DFT results

Formula	System	Theory	Remark	ε(0/-1) − E_VBM, In₀.₅Ga₀.₅As [eV]
regular As-As bond with an added H atom near the Al₂O₃/As-terminated In₀.₅Ga₀.₅As(001) interface	1.2 Å inside In₀.₅Ga₀.₅As from interface 2, where its bottom As-terminated (001) surface meets Al₂O₃	r2SCAN	one site in one model; a metastable level in HSE06; includes a wider rearrangement of the stack; the same calculation in HSE06 missed its lab check	0.09